DFT results

With BEEF-vdW, we obtain for a (0001)-oriented film of Ti6Bi2N (around 14 Å in thickness, indices relative to the ordered structure's axes, outermost Bi exchanged for Sc) a work function of 4.30 eV.